{"compound": "MgNi2SbO6", "space_group": "R3", "method": "r²SCAN+U", "ρλ product along the least favorable axis [×10⁻¹⁶ Ω m²]": 51.6, "degree of transport spin polarisation [%]": 100}
{"compound": "Ca2Mn2As2N", "space_group": "I4/mmm", "method": "DFT-r2SCAN", "EFG tensor eigenvalue Vzz for N [×10²¹ V/m²]": -3.76, "ηQ(N)": 0.00, "absolute value of eQV_zz/h at the nitrogen nucleus [MHz]": 1.86, "maximum nitrogen nuclear quadrupole resonance (NQR) frequency [MHz]": 1.39}